With DFT (r2SCAN), we obtain for ordered HgSe0.625Te0.375 (P3m1, No. 156) a formation energy per atom of -0.21 eV/atom.

With hybrid DFT (HSE06), we obtain for BaSeO4 (I41/amd) (on the lattice of SrSeO4) a calculated minimum direct band gap of 6.534 eV.

Calculations on K2LaYO4 (P2/m, No. 10) (+2.25% shear strain between [010] and [001]) with DFT (r2SCAN) yield a strain energy per atom of 0.912 meV/atom and a σ_shear of 0.750 GPa.

Calculations on AlSn2GeC3N (Pm, No. 6) with DFT (LDA) yield a mean atomic volume of 13.3 Å³ per atom.